First-principles data

r2SCAN run on B20 RuGe (P2_13), uniaxial strain ∥ [001]: -2% (remark: without LO-TO splitting) finished: ω_max(Γ) = 302 cm⁻¹
PBEsol run on Mg6PtIn2 (P-62m) (remark: without LO-TO splitting) finished: ω_max(Γ) = 261 cm⁻¹
r2SCAN run on Li2PbBr4 (C2/m) (remark: without LO-TO splitting) finished: ω_max(Γ) = 345 cm⁻¹
PBEsol run on C15 TiCo2 (Fd-3m), +3.6% shear strain between [001] and [110] (remark: without LO-TO splitting) finished: ω_max(Γ) = 397 cm⁻¹